Calculations on ScAuAg (I4mm) with TM yield a density of electronic states g(E) within roughly 0.2 eV on either side of the Fermi level of 0.369 states/eV per atom and a Fermi velocity averaged over the Fermi surface of 5.406 10⁵ m/s.
Calculations on HfNbPtS6 (P3m1) (-1.5% biaxial strain in the (0001) plane) with r2SCAN+D3(BJ) yield a V/N of 19.8 Å^3/atom.
Calculations on Ga2In2PSb3 (P3m1) (-2.4% biaxial strain in the (0001) plane, other dimensions held) with r2SCANh (remark: doubtful) yield a calculated smallest direct gap of 0.222 eV.
With MACE-MPA-0 (machine-learned potential), we obtain for LaGdGeN2O2 (P3m1) an arithmetic mean of the Voigt and Reuss shear moduli of 15.93 GPa, a VRH Young's modulus of 45.56 GPa, an elastic stiffness constant C11 of 162.3 GPa, an elastic stiffness constant C12 of 79.89 GPa, an elastic stiffness constant C13 of 67.60 GPa and an elastic stiffness constant C33 of 226.2 GPa.
With PBEsol, we obtain for Cd4PbSe5 (I-4) a V/N of 30.1 Å^3/atom.
Calculations on YMg2SbO6 (R3) (on the lattice of Mg2YBiO6) with HSE06 yield a calculated smallest direct gap of 5.264 eV.
With r2SCAN, we obtain for normal spinel Al2MgO4 an electron band mass of 0.39 m0.
Calculations on PbHg4SeTe4 (Imm2) with r2SCAN+rVV10 yield an electron band mass of 0.29 m0.
Calculations on Sn2GeZnSe4 (Pm) with HSE06 yield a calculated smallest direct gap of 0.681 eV.
Calculations on SrGeTe2 (P4/mmm) (on the lattice of CaGeTe2) with LDA (remark: doubtful: the result may have an error that comes from the set-up or the analysis) yield an electron band mass of 0.11 m0.
Calculations on Nb4ZnSnC2 (P-6m2) with PET-OMat-S (machine-learned potential) yield a V/N of 15.5 Å^3/atom.
With PBEsol, we obtain for MoRuCo (Amm2) (+0.5% biaxial strain in the (001) plane) a V/N of 12.9 Å^3/atom.
Calculations on InKC2O6 (R-3) with PBEsol (remark: doubtful) yield an electron band mass of 0.93 m0.
Calculations on CuY2Ge6 (Amm2) (+2% uniaxial strain along [010], other dimensions held) with r2SCAN yield an average nearest-neighbor distance ⟨d_NN⟩ of 2.558 Å, a minimum distance from Ge to its nearest neighbors of 2.320 Å and a longest Ge–neighbour distance in the first coordination sphere of 2.539 Å.
Calculations on AlGa2N2P (P3m1) (at 5 GPa) with r2SCAN yield a density of electronic states g(E) within roughly 0.2 eV on either side of the Fermi level of 0.068 states/eV per atom.
With MACE-MPA-0 (machine-learned potential), we obtain for Au3NiZr2 (P4mm) a V/N of 18.1 Å^3/atom.
Calculations on Pt2TiSe3Te3 (P3m1) with rev-vdW-DF2 yield a density of electronic states g(E) within roughly 0.2 eV on either side of the Fermi level of 0.339 states/eV per atom.
With WC, we obtain for Zn4NbTi (F-43m) (-4.5% biaxial strain in the (001) plane) a density of electronic states g(E) within roughly 0.2 eV on either side of the Fermi level of 0.983 states/eV per atom.
With r2SCAN-L, we obtain for GaPd4La (Cmmm) a V/N of 18.4 Å^3/atom.
Calculations on Si2H7NS (Cc) (+1.5% biaxial strain in the (001) plane) with LDA yield an electron band mass of 0.64 m0.
With HSE06, we obtain for TaWSi4C6 (P3m1) a calculated energy band gap of 0.00 eV.
With AM05+SOC, we obtain for TaNi2LaO6 (R3) a calculated energy band gap of 0.70 eV.
Calculations on HgKN3O6 (R3) with BEEF-vdW yield a ΔE_f of -0.51 eV/atom.
Calculations on Mn2CoMgB (P4/mmm) with PET-OMat-S (machine-learned potential) yield a frequency of the lowest Γ-point optical mode (negative values denote imaginary frequencies) of 38.97 cm-1.